Calculated properties

compound  space group  system  method  remark  ¹H A-tensor principal component of least magnitude [MHz]  median-magnitude eigenvalue of A(¹H) [MHz]  ¹H A-tensor principal component of greatest magnitude [MHz]
β-silicon nitride  -  pair made of a N vacancy and interstitial H, charge +1, spin 1/2, on the N site with 3 Si at a mean 1.73 Å, about Cs symmetry, nucleus: H with 1 Si at 1.54 Å, part of the defect, 2.18 Å from the atom with the most spin  HSE06  this charge is never the stable one  34.2  35.4  105
4H-silicon carbide  P6₃mc, hexagonal  pair made of As substituting for Si and interstitial H, 4H polytype, charge +1, spin 1/2, on the quasi-cubic site of Si, about Cs symmetry, nucleus: H with 1 C at 1.13 Å, part of the defect, 3.51 Å from the atom with the most spin  HSE06  this charge is never the stable one  275  276  282
disilicon dinitride oxide  Cmc2₁, orthorhombic  pair made of Al substituting for Si and interstitial H, charge -1, spin 1/2, about C1 symmetry, nucleus: H with 2 O at 2.39 to 2.46 Å and 2 N at 2.46 to 2.55 Å, part of the defect and with the most spin  HSE06  this charge is never the stable one  1407  1409  1410